Relaxed structures from a DFT study of these cases:
- C on O's site with added H near the interface of amorphous Al2O3 on amorphous InGaZn4O7
- C on O's site near the interface of amorphous Al2O3 on amorphous InGaZn4O7

They can include metastable forms and reference structures, such as a clean host or a free molecule. Learned potentials proposed many of the starting structures, and made any amorphous part.

A periodic cell (Al52CGa11In11O154Zn44, charge -2), relaxed in r2SCAN:
273
Lattice="11 0 0 0 11 0 0 0 25.5228" pbc="T T T"
Al 3.619 1.352 0.011
Zn 3.536 4.416 0.078
O 8.543 7.727 0.129
Zn 0.554 1.325 0.21
O 5.514 3.916 0.163
Al 10.665 4.572 0.352
Zn 5.048 8.608 0.353
Ga 6.628 0.467 0.517
Zn 2.148 7.007 0.454
Zn 10.469 7.927 0.539
O 6.98 9.701 0.539
In 7.521 5.776 0.672
O 3.182 8.861 0.78
Zn 8.624 2.244 1.435
O 2.928 5.606 1.446
O 5.934 7.182 1.38
O 3.967 1.836 1.672
O 10.429 1.531 1.812
O 6.857 1.322 2.117
O 7.787 3.903 2.064
O 10.854 4.433 2.129
O 0.85 7.606 2.119
In 7.709 8.41 2.088
In 5.726 3.173 2.254
Zn 4.404 6.516 2.386
O 8.516 6.517 2.479
Zn 1.292 5.703 2.675
Zn 2.353 8.902 2.658
O 9.532 9.385 2.752
O 1.697 10.7 2.846
Zn 10.773 10.857 2.781
Ga 3.049 0.944 3.037
Zn 0.336 2.73 3.163
O 4.867 4.847 3.254
In 8.992 4.799 3.614
Zn 10.456 7.776 3.642
O 3.77 7.917 3.625
O 6.906 9.617 3.553
O 2.179 2.423 3.782
Zn 6.272 0.637 3.878
O 4.372 10.994 3.87
O 5.524 2.536 4.363
O 2.099 5.417 4.441
Zn 5.27 8.952 4.427
Ga 8.609 10.001 4.472
O 10.213 3.224 4.724
In 3.499 3.779 4.678
Zn 5.746 5.709 4.735
O 10.283 6.08 4.702
O 10.26 0.094 4.753
O 0.924 8.356 4.935
Zn 2.585 7.279 5.098
O 7.576 5.04 5.207
O 8.999 8.371 5.225
O 7.692 0.414 5.314
O 6.218 7.376 5.482
Zn 0.855 10.24 5.465
In 0.489 4.718 5.697
Zn 4.244 0.434 5.768
Zn 9.446 1.584 5.864
Ga 7.97 6.883 5.949
O 4.704 4.663 6.096
O 2.393 0.179 6.232
In 6.479 3.264 6.188
O 5.214 9.779 6.205
O 1.94 3.486 6.633
In 10.655 7.775 6.655
O 3.249 7.796 6.841
Zn 6.69 10.919 6.942
O 5.344 1.513 7.001
Zn 1.548 1.615 7.113
O 8.185 2.413 7.144
Zn 5.239 8.136 7.177
O 0.804 6.023 7.365
O 0.649 9.472 7.448
Zn 2.686 9.585 7.516
O 10.701 1.456 7.596
C 8.875 6.899 7.673
Zn 4.764 5.158 7.988
O 6.337 4.103 8.213
Zn 2.411 6.771 8.235
Ga 2.003 3.881 8.482
O 5.602 6.845 8.521
Zn 4.253 1.194 8.571
Zn 9.723 2.849 8.562
O 6.886 9.976 8.581
Zn 7.475 5.701 8.711
Zn 10.977 10.816 8.669
Zn 7.03 2.398 8.833
Zn 10.206 5.755 8.826
O 2.588 2.154 8.92
O 3.832 10.319 8.907
In 8.324 8.537 8.98
O 3.195 5.104 9.148
O 0.424 4.003 9.384
O 8.809 4.391 9.412
O 2.437 7.75 9.847
O 9.532 10.082 9.802
O 5.672 1.447 9.938
O 8.572 1.992 10.102
Zn 5.75 10.299 10.159
O 1.179 10.977 10.243
O 10.59 6.932 10.35
Zn 5.588 7.315 10.394
O 7.549 7.18 10.458
In 2.879 9.644 10.69
Ga 8.569 0.334 10.863
In 2.127 1.73 10.973
Ga 8.429 3.651 11.127
Ga 1.2 7.242 11.08
Zn 3.524 5.103 11.212
Zn 0.372 4.475 11.311
O 4.793 8.881 11.257
Ga 5.41 2.471 11.419
O 6.611 3.88 11.408
Zn 10.816 9.95 11.405
O 7.125 10.512 11.534
O 3.717 3.197 11.606
Zn 9.045 6.955 11.652
O 3.475 0.352 11.834
O 9.581 4.919 11.893
O 4.972 6.161 11.942
O 1.778 5.749 12.089
O 1.249 8.81 12.051
O 9.83 0.401 12.209
O 0.717 2.717 12.15
O 9.429 8.619 12.675
Zn 6.512 5.332 12.764
O 8.472 2.619 12.916
Zn 4.756 7.859 12.966
Zn 7.779 9.553 13.049
Ga 10.204 1.975 13.109
O 5.617 1.641 13.178
Al 4.101 0.557 13.441
O 8.004 6.233 13.661
Zn 0.048 8.582 13.685
Zn 9.676 5.31 13.804
O 3.042 7.539 13.897
Zn 4.306 3.273 14.013
Al 2.039 6.075 14.012
Ga 7.114 2.433 14.123
Zn 1.562 2.743 14.127
O 6.332 8.322 14.127
O 3.165 1.678 14.323
O 6.19 4.084 14.34
O 2.742 4.441 14.269
O 0.268 6.683 14.265
O 4.23 10.005 14.345
O 0.205 1.294 14.443
O 10.571 3.781 14.413
O 7.23 10.62 14.638
O 1.254 9.646 14.83
Al 2.872 8.936 14.944
Al 7.567 7.321 14.988
Al 5.791 9.766 15.257
Al 0.388 0.022 15.55
O 7.796 1.894 15.782
O 9.012 7.859 15.874
Al 8.143 0.19 15.988
Al 5.904 4.776 16.049
O 4.367 5.698 16.029
O 1.873 6.029 16.043
O 9.737 10.447 15.97
Al 10.769 3.795 16.128
Al 0.238 6.71 16.083
O 4.592 3.249 16.155
Al 2.993 4.42 16.161
O 1.5 3.273 16.287
O 6.844 6.373 16.269
O 5.322 0.171 16.562
O 10.117 5.447 16.619
O 3.187 8.444 16.599
O 6.314 8.897 16.716
O 7.397 4.159 16.98
Al 9.743 8.984 16.97
O 0.929 0.53 17.067
Al 4.833 1.79 17.104
O 0.343 8.209 17.071
O 9.857 2.872 17.248
Al 3.48 6.493 17.398
Al 1.618 2.004 17.538
Al 7.963 2.548 17.527
Al 8.518 5.412 17.522
O 7.735 10.996 17.73
Al 6.399 7.468 17.812
Al 1.931 8.677 17.838
O 3.286 1.544 17.954
O 3.083 4.717 17.954
Al 6.067 10.251 17.983
O 6.163 2.336 18.206
O 4.994 6.581 18.448
O 7.757 6.613 18.599
O 2.402 7.207 18.629
O 9.491 9.435 18.674
O 1.087 2.933 18.943
O 2.22 10.048 18.864
O 8.78 1.901 19.092
Al 10.188 3.085 19.102
O 9.146 4.579 19.08
O 5.985 8.833 19.097
Al 8.935 0.139 19.239
O 5.085 0.144 19.337
Al 3.326 0.361 19.277
Al 2.5 4.183 19.505
Al 5.726 3.087 19.721
O 6.431 4.683 20.049
O 3.928 3.084 20.115
O 1.113 5.3 20.066
Al 5.169 5.922 20.074
Al 10.003 8.496 20.064
Al 8.173 5.622 20.151
O 0.728 8.419 20.163
O 10.672 0.265 20.27
Al 2.01 6.964 20.339
Al 1.174 10.153 20.446
O 9.358 6.975 20.464
O 3.55 5.563 20.636
Al 5.027 8.633 20.571
O 7.753 10.806 20.554
O 2.443 0.421 20.821
Al 6.105 0.337 20.879
O 10.503 3.046 20.943
O 3.301 8.32 20.983
O 5.902 2.064 21.153
O 5.839 7.144 21.183
Al 0.542 4.38 21.43
O 9.508 9.183 21.631
Al 10.729 1.446 21.673
O 5.281 9.977 21.656
Al 4.255 2.616 21.855
O 2.16 3.77 22.037
O 8.351 5.545 22.016
O 1.816 6.636 22.145
Al 9.025 7.294 22.184
Al 8.404 10.478 22.224
O 0.929 10.076 22.385
O 9.22 1.13 22.523
Al 3.26 5.325 22.515
Al 2.33 0.32 22.623
O 3.95 1.143 22.788
O 4.696 4.075 22.806
Al 2.965 8.052 22.762
O 1.052 1.633 22.926
O 6.826 0.311 22.974
O 10.756 4.822 22.966
O 7.617 7.945 22.975
Al 5.964 7.207 23.072
O 4.2 6.806 23.156
Al 8.926 4.584 23.347
O 10.429 7.493 23.264
O 7.528 3.368 23.386
Al 10.608 9.299 23.406
Al 5.056 10.537 23.387
O 3.252 9.819 23.473
Al 7.88 1.65 23.553
Al 0.805 6.361 23.684
Al 1.635 3.272 23.78
O 8.955 9.941 23.889
Al 6.02 4.214 23.992
O 2.248 5.087 24.088
O 5.731 8.846 24.069
O 6.542 5.869 24.175
O 1.93 7.85 24.24
Al 7.691 8.87 24.543
O 3.034 2.764 24.753
Al 2.106 9.56 25.009
O 5.042 0.399 25.066
O 0.39 3.158 25.103
O 9.053 4.709 25.123
O 0.285 9.523 25.108
O 7.992 1.454 25.272
O 2.166 0.342 25.366
O 0.297 6.156 25.439

A periodic cell (Al52CGa11In11O154Zn44, charge +3, net moment 1 μB), relaxed in r2SCAN:
273
Lattice="11 0 0 0 11 0 0 0 25.5228" pbc="T T T"
O 2.172 0.267 0.077
Zn 0.531 1.276 0.137
Al 3.604 1.299 0.065
Zn 3.585 4.304 0.088
Zn 2.481 6.78 0.087
O 5.537 3.887 0.178
O 8.586 7.731 0.236
Al 10.65 4.576 0.308
Zn 5.054 8.661 0.333
Ga 6.64 0.443 0.471
Zn 10.554 7.89 0.472
In 7.454 5.782 0.624
O 7.011 9.685 0.618
O 3.167 8.748 0.755
Zn 8.66 2.164 1.399
O 2.977 5.567 1.444
O 5.905 7.232 1.361
O 3.965 1.821 1.728
O 10.46 1.463 1.847
O 7.773 3.774 2.029
O 6.861 1.262 2.112
O 10.811 4.453 2.116
In 5.718 3.109 2.24
O 0.755 7.639 2.233
In 7.71 8.368 2.15
Zn 4.462 6.474 2.344
Zn 1.298 5.759 2.47
Zn 2.358 8.83 2.543
O 8.191 6.39 2.58
Zn 10.79 10.821 2.821
Ga 3.033 0.894 3.056
Zn 0.368 2.746 3.114
O 9.53 9.293 3.113
O 1.698 10.584 3.131
O 4.904 4.814 3.292
In 8.992 4.692 3.449
O 3.793 7.852 3.629
Zn 6.317 0.519 3.776
O 2.172 2.413 3.788
Zn 10.663 7.808 3.831
O 6.973 9.477 3.769
O 4.426 10.9 3.79
O 1.906 5.477 4.393
Zn 5.12 9.055 4.387
O 5.369 2.403 4.463
Ga 8.639 10.176 4.529
In 3.399 3.888 4.612
O 10.252 3.342 4.698
Zn 5.802 5.713 4.744
O 10.273 0.179 4.83
O 9.847 6.264 4.816
Zn 2.606 7.271 5.037
O 7.594 4.755 5.194
O 0.928 8.363 5.198
O 7.613 0.463 5.358
Zn 1.024 10.356 5.393
Zn 4.42 0.854 5.549
O 6.58 7.235 5.636
In 0.34 4.877 5.709
Ga 8.237 6.424 5.758
Zn 9.562 1.7 5.901
O 4.706 4.651 6.039
O 2.614 0.462 6.06
In 6.487 3.17 6.166
O 5.051 9.68 6.245
O 9.094 8.98 6.412
O 1.883 3.759 6.689
O 3.007 7.752 6.898
Zn 6.622 10.816 6.931
Zn 1.665 1.798 6.974
O 5.477 1.448 7.12
C 8.85 8.027 7.09
O 8.247 2.447 7.158
Zn 5.827 8.17 7.24
Zn 3.241 9.838 7.2
O 0.086 6.088 7.41
In 0.919 7.945 7.395
O 1.032 9.944 7.449
O 10.837 1.685 7.552
Zn 4.666 4.965 7.906
O 6.246 3.99 8.249
O 6.858 9.527 8.389
Zn 9.749 2.941 8.539
Zn 4.277 1.307 8.644
Ga 1.989 3.984 8.551
O 5.388 6.815 8.586
Zn 0.162 0.113 8.686
Zn 3.453 7.098 8.677
Zn 7.073 2.28 8.762
O 2.639 2.266 8.922
O 3.957 10.387 8.944
Zn 10.282 5.68 9.135
O 3.224 5.177 9.209
O 8.798 4.511 9.33
Zn 7.058 5.357 9.335
O 0.448 4.065 9.511
O 1.998 7.973 9.508
In 8.455 8.708 9.546
O 9.674 10.355 9.717
O 5.797 1.406 9.979
O 8.622 2.102 10.102
Zn 5.685 10.266 10.068
O 10.316 7.304 10.172
O 1.208 0.16 10.344
O 7.541 7.008 10.377
Zn 5.622 7.353 10.51
In 2.81 9.737 10.637
Ga 8.604 0.447 10.855
In 2.246 1.842 11.045
Ga 1.003 7.371 10.959
O 7.362 10.112 11.135
Ga 8.508 3.699 11.167
O 6.665 4.048 11.238
O 4.678 8.854 11.202
Zn 3.497 5.163 11.311
Ga 5.506 2.548 11.392
Zn 0.499 4.447 11.483
Zn 10.882 10.214 11.525
O 3.814 3.268 11.575
O 3.596 0.38 11.752
O 9.667 5.012 11.838
Zn 8.958 6.932 11.834
O 1.722 5.917 11.909
O 4.981 6.201 11.986
O 1.223 8.885 11.965
O 0.733 2.698 12.201
O 9.67 0.461 12.333
O 9.437 8.669 12.591
Zn 6.48 5.336 12.828
O 8.443 2.731 12.876
Zn 4.727 7.913 13.026
O 5.739 1.622 13.062
Zn 7.82 9.631 13.05
Ga 10.177 2.066 13.221
Al 4.201 0.56 13.374
O 8.023 6.268 13.61
Zn 0.039 8.59 13.665
Zn 9.677 5.3 13.849
O 3.003 7.58 13.875
Zn 4.3 3.336 14.04
Ga 7.116 2.445 14.136
Al 2.015 6.132 14.108
O 6.379 8.367 14.066
O 3.257 1.703 14.206
Zn 1.604 2.663 14.194
O 2.682 4.468 14.179
O 0.219 6.682 14.198
O 6.169 4.088 14.315
O 4.255 10.005 14.294
O 0.248 1.233 14.4
O 10.471 3.703 14.412
O 7.217 10.689 14.566
O 1.238 9.639 14.792
Al 2.867 8.969 14.95
Al 7.572 7.349 14.993
Al 5.807 9.797 15.252
Al 0.357 10.987 15.554
O 7.821 1.915 15.75
O 9.097 7.801 15.821
O 9.698 10.411 15.924
Al 8.131 0.203 15.972
O 4.307 5.701 15.986
O 1.783 6.027 15.984
O 4.572 3.257 16.13
Al 10.749 3.767 16.135
Al 5.875 4.797 16.068
Al 0.135 6.749 16.051
O 1.49 3.245 16.239
Al 2.943 4.441 16.151
O 6.763 6.402 16.196
O 5.337 0.171 16.53
O 10.095 5.412 16.57
O 3.192 8.453 16.585
O 6.452 8.928 16.671
O 7.392 4.169 16.961
Al 9.722 8.975 16.976
O 0.896 0.52 17.055
Al 4.825 1.794 17.096
O 0.335 8.225 17.057
O 9.839 2.856 17.259
Al 3.508 6.491 17.421
Al 1.602 1.983 17.535
Al 7.945 2.535 17.545
Al 8.56 5.351 17.558
O 7.738 0.07 17.716
Al 6.415 7.469 17.785
Al 1.925 8.669 17.834
O 3.276 1.533 17.923
O 3.048 4.729 17.924
Al 6.091 10.27 17.976
O 6.146 2.358 18.188
O 5.026 6.54 18.421
O 7.781 6.604 18.539
O 2.412 7.202 18.619
O 9.451 9.441 18.665
O 2.217 10.048 18.846
O 1.079 2.936 18.917
O 5.94 8.824 19.04
O 8.761 1.922 19.127
Al 10.188 3.07 19.128
O 9.169 4.578 19.102
O 5.092 0.154 19.312
Al 8.936 0.158 19.256
Al 3.327 0.358 19.258
Al 2.489 4.176 19.479
Al 5.723 3.102 19.718
O 3.916 3.097 20.102
O 6.442 4.696 20.05
O 1.119 5.282 20.068
Al 5.177 5.933 20.08
O 0.707 8.409 20.135
Al 9.978 8.509 20.063
Al 8.166 5.622 20.152
O 10.662 0.254 20.262
Al 1.996 6.954 20.326
Al 1.171 10.143 20.418
O 9.307 6.998 20.464
O 3.556 5.575 20.64
Al 5.01 8.65 20.551
O 7.74 10.794 20.554
O 2.432 0.433 20.795
Al 6.097 0.35 20.865
O 10.533 3.027 20.965
O 3.278 8.335 20.965
O 5.891 2.075 21.146
O 5.83 7.172 21.187
Al 0.558 4.371 21.443
O 5.265 9.99 21.643
Al 10.735 1.42 21.682
O 9.5 9.181 21.654
Al 4.243 2.619 21.844
O 8.355 5.537 22.019
O 2.163 3.765 22.088
O 1.802 6.616 22.141
Al 9.003 7.29 22.19
Al 8.382 10.473 22.232
O 0.937 10.055 22.361
O 9.222 1.113 22.526
Al 3.269 5.335 22.512
Al 2.341 0.306 22.581
Al 2.933 8.084 22.724
O 3.948 1.144 22.786
O 4.685 4.072 22.819
O 6.812 0.324 22.981
O 1.054 1.591 22.975
O 10.773 4.819 22.991
O 7.623 7.903 23.045
Al 5.945 7.234 23.08
O 4.173 6.851 23.178
Al 8.932 4.577 23.337
O 10.396 7.491 23.295
O 7.536 3.369 23.401
Al 10.59 9.307 23.378
Al 5.053 10.56 23.373
Al 7.882 1.652 23.536
O 3.235 9.844 23.501
Al 0.761 6.364 23.65
Al 1.633 3.238 23.794
O 8.94 9.939 23.907
Al 6.021 4.2 23.977
O 2.304 5.103 24.136
O 5.752 8.888 24.081
O 6.48 5.87 24.196
O 1.88 7.878 24.191
Al 7.719 8.852 24.588
O 2.995 2.693 24.797
Al 2.089 9.541 25.018
O 5.03 0.374 25.094
O 0.369 3.136 25.117
O 9.04 4.758 25.118
O 0.269 9.549 25.107
O 8.004 1.43 25.26
O 0.371 6.141 25.465

A periodic cell (Al52CGa11In11O154Zn44, charge +3, net moment 1 μB), relaxed in r2SCAN:
273
Lattice="11 0 0 0 11 0 0 0 25.5228" pbc="T T T"
O 2.175 0.287 0.032
Al 3.621 1.311 0.049
Zn 3.561 4.389 0.014
O 5.558 3.945 0.148
Zn 0.55 1.305 0.195
Al 10.645 4.561 0.284
Zn 2.28 6.932 0.331
O 8.517 7.613 0.274
Zn 10.512 7.873 0.356
Zn 5.122 8.634 0.419
Ga 6.668 0.436 0.513
In 7.343 5.672 0.47
O 7.001 9.653 0.67
O 3.242 8.805 0.781
Zn 8.619 2.308 1.386
O 2.968 5.567 1.44
O 6.046 7.096 1.5
O 3.979 1.826 1.714
O 10.421 1.605 1.861
O 7.701 4.039 2.005
O 0.923 7.635 2.04
O 6.897 1.36 2.12
O 10.78 4.496 2.087
In 7.788 8.329 2.203
In 5.647 3.133 2.267
Zn 4.426 6.461 2.373
Zn 1.291 5.731 2.527
Zn 2.401 8.911 2.585
Zn 10.773 10.98 2.864
O 9.507 9.503 2.981
Ga 3.052 0.916 3.063
Zn 0.364 2.85 3.126
O 9.01 6.82 3.131
O 1.689 10.657 3.051
O 4.799 4.788 3.336
In 8.967 4.813 3.479
Zn 10.616 7.897 3.495
O 2.158 2.445 3.739
O 3.788 7.84 3.655
O 4.453 10.876 3.743
Zn 6.374 0.481 3.76
O 6.972 9.43 3.784
O 5.402 2.353 4.432
O 1.838 5.493 4.435
Zn 5.142 9.019 4.424
Ga 8.677 10.033 4.613
O 10.239 3.59 4.682
In 3.322 3.851 4.72
Zn 5.641 5.728 4.775
O 10.291 0.182 4.871
O 0.822 8.374 4.925
Zn 2.486 7.33 5.029
O 7.507 4.768 5.104
O 7.653 0.39 5.38
Zn 1.002 10.299 5.4
Zn 4.45 0.765 5.543
O 6.388 7.221 5.705
In 0.398 4.843 5.849
O 2.612 0.439 5.987
Zn 9.484 1.513 6.021
O 9.625 6.633 5.958
In 6.479 3.121 6.122
O 4.691 4.583 6.096
O 9.122 8.793 6.143
Ga 7.784 6.178 6.301
O 5.023 9.711 6.265
C 9.895 7.848 6.444
O 1.968 3.624 6.606
O 2.839 7.785 6.886
Zn 1.71 1.713 7.037
Zn 6.65 10.802 6.952
O 5.495 1.438 7.112
O 8.252 2.459 7.156
Zn 3.179 9.83 7.207
Zn 5.785 8.234 7.309
O 1.084 9.951 7.44
O 10.842 1.674 7.557
In 0.791 7.928 7.63
O 0.689 5.728 7.707
Zn 4.674 4.878 7.991
O 6.333 4.036 8.194
O 6.905 9.523 8.411
Ga 1.901 4.088 8.473
Zn 4.271 1.323 8.618
Zn 9.785 2.905 8.588
O 5.341 6.821 8.586
Zn 3.395 7.039 8.581
Zn 0.172 0.089 8.667
Zn 7.069 2.325 8.774
O 2.656 2.324 8.872
Zn 7.288 5.586 8.896
O 3.968 10.4 8.933
O 3.217 5.157 9.229
Zn 10.401 5.576 9.226
O 8.838 4.514 9.325
O 2.036 7.979 9.546
O 0.479 3.875 9.636
In 8.424 8.798 9.689
O 9.68 10.399 9.741
O 5.785 1.427 9.965
O 8.61 2.127 10.111
O 10.373 7.317 10.059
Zn 5.68 10.293 10.069
O 1.234 0.17 10.309
O 7.558 7.025 10.317
Zn 5.602 7.291 10.491
In 2.842 9.75 10.638
Ga 8.617 0.5 10.906
In 2.227 1.894 10.965
Ga 1.007 7.382 10.978
Ga 8.454 3.739 11.155
O 4.714 8.856 11.188
O 7.356 10.174 11.163
O 6.63 4.013 11.293
Zn 3.488 5.153 11.301
Ga 5.486 2.533 11.406
Zn 10.937 10.281 11.524
O 3.797 3.264 11.606
Zn 0.503 4.415 11.572
O 3.563 0.413 11.754
O 9.658 5.025 11.828
Zn 8.922 6.897 11.818
O 1.704 5.918 11.928
O 4.955 6.205 11.992
O 1.212 8.905 11.967
O 0.76 2.663 12.261
O 9.7 0.461 12.365
O 9.401 8.644 12.529
Zn 6.443 5.315 12.824
O 8.438 2.717 12.867
Zn 4.71 7.923 13.012
O 5.727 1.601 13.069
Zn 7.803 9.611 13.062
Ga 10.17 2.085 13.253
Al 4.183 0.56 13.374
O 7.99 6.265 13.599
Zn 0 8.593 13.641
Zn 9.645 5.319 13.86
O 2.981 7.582 13.861
Zn 4.287 3.332 14.035
Ga 7.107 2.44 14.128
Al 2.001 6.129 14.095
O 6.362 8.363 14.059
Zn 1.621 2.619 14.201
O 2.668 4.461 14.179
O 0.198 6.693 14.19
O 3.276 1.682 14.273
O 6.157 4.077 14.324
O 4.238 9.995 14.28
O 10.445 3.728 14.406
O 0.204 1.263 14.473
O 7.208 10.675 14.568
O 1.206 9.643 14.776
Al 2.839 8.971 14.933
Al 7.545 7.342 14.989
Al 5.787 9.79 15.244
Al 0.335 10.977 15.574
O 7.806 1.904 15.748
O 9.072 7.798 15.809
O 9.679 10.399 15.935
Al 8.114 0.193 15.974
O 4.291 5.703 15.976
O 1.766 6.025 15.97
Al 0.124 6.746 16.043
O 4.563 3.265 16.141
Al 10.739 3.761 16.127
Al 2.927 4.439 16.141
Al 5.855 4.787 16.07
O 1.477 3.238 16.237
O 6.75 6.389 16.193
O 5.324 0.161 16.525
O 10.084 5.41 16.565
O 3.166 8.459 16.57
O 6.43 8.913 16.66
O 7.376 4.16 16.966
Al 9.698 8.96 16.979
O 0.885 0.5 17.076
Al 4.811 1.788 17.082
O 0.315 8.22 17.053
O 9.825 2.855 17.254
Al 3.494 6.487 17.41
Al 1.591 1.974 17.532
Al 7.931 2.526 17.537
Al 8.552 5.338 17.554
O 7.722 0.05 17.718
Al 6.406 7.456 17.776
Al 1.909 8.668 17.824
O 3.266 1.519 17.913
O 3.026 4.732 17.913
Al 6.075 10.255 17.966
O 6.136 2.335 18.184
O 5.016 6.529 18.406
O 7.775 6.594 18.532
O 2.403 7.204 18.61
O 9.437 9.428 18.671
O 2.212 10.036 18.848
O 1.067 2.929 18.916
O 5.937 8.81 19.032
O 8.75 1.906 19.118
Al 10.175 3.057 19.12
O 9.165 4.571 19.101
Al 3.318 0.348 19.249
O 5.079 0.123 19.317
Al 8.923 0.144 19.258
Al 2.483 4.175 19.47
Al 5.717 3.082 19.713
O 6.435 4.68 20.044
O 3.909 3.084 20.071
O 1.11 5.278 20.067
Al 8.159 5.62 20.144
Al 5.172 5.92 20.061
O 0.7 8.4 20.134
Al 9.972 8.511 20.073
O 10.66 0.233 20.267
Al 1.988 6.955 20.318
Al 1.178 10.129 20.419
O 9.288 7.005 20.466
Al 5.004 8.644 20.54
O 3.548 5.567 20.616
O 7.741 10.78 20.572
O 2.44 0.427 20.796
Al 6.088 0.326 20.857
O 10.51 3.001 20.961
O 3.277 8.336 20.964
O 5.864 2.046 21.139
O 5.838 7.162 21.157
Al 0.556 4.335 21.42
Al 10.733 1.397 21.684
O 9.514 9.173 21.68
O 5.288 9.959 21.664
Al 4.194 2.592 21.812
O 2.171 3.727 22.04
O 8.368 5.511 22.006
O 1.806 6.627 22.132
Al 9.017 7.261 22.2
Al 8.372 10.442 22.256
O 0.955 10.035 22.358
Al 3.263 5.325 22.482
Al 2.344 0.29 22.585
O 9.235 1.071 22.555
Al 2.943 8.065 22.734
O 3.948 1.127 22.796
O 4.662 4.044 22.771
O 6.821 0.294 23.013
O 1.06 1.581 22.959
O 10.782 4.788 22.968
Al 5.939 7.222 23.035
O 7.626 7.878 23.042
O 4.183 6.827 23.132
Al 8.954 4.521 23.292
O 10.415 7.47 23.306
O 7.533 3.331 23.365
Al 10.598 9.296 23.366
Al 5.064 10.545 23.393
O 3.254 9.826 23.504
Al 7.891 1.62 23.554
Al 0.808 6.334 23.648
Al 1.647 3.228 23.773
Al 6 4.151 23.899
O 8.929 9.888 23.945
O 2.276 5.07 24.082
O 6.456 5.827 24.089
O 5.766 8.838 24.127
O 1.925 7.848 24.229
Al 7.689 8.808 24.602
O 3.024 2.715 24.786
Al 2.12 9.545 25.018
O 5.06 0.375 25.11
O 0.384 3.132 25.104
O 9.027 4.697 25.083
O 0.288 9.528 25.084
O 8.011 1.446 25.285
O 0.337 6.12 25.424
